Computed values

Q: What does LDA give for trigonal PtS3Se5V3 (P3m1)?
A: The net magnetization is 0.22 Bohr magnetons per atom.

Task: estimate the PBEsol+U result for hexagonal Gd2GeNi2Si (P-6m2).
Answer: net magnetization 2.48 Bohr magnetons per atom